DFT results

compound, symmetry, case, theory, remark, result
ordered TiSi0.5Ge1.5, "P2/c, no. 13", -, PBEsol, -, cell parameter a 4.931 Å; cell length b 8.445 Å; c 4.992 Å; ρ_calc 6.277 g cm⁻³; average nearest-neighbor distance 2.588 Å; angle between the a and c axes of the conventional cell 119.6 °
Cd3ZnTe3Se, "R3m, no. 160", -, MS2, doubtful: it includes the strain energy of another functional's geometry, E_form -0.42 eV atom⁻¹
rutile TiO2, "P42/mnm, no. 136", "neutral Ti vacancy, 48 atoms per supercell", PBE, doubtful, total magnetization of the cell 2.034 Bohr magnetons; highest spin moment of any atom 0.824 Bohr magnetons
Zr2CoNiIn, "Cmmm, no. 65", -, r2SCAN, doubtful: it includes the strain energy of another functional's geometry, E_form -0.44 eV atom⁻¹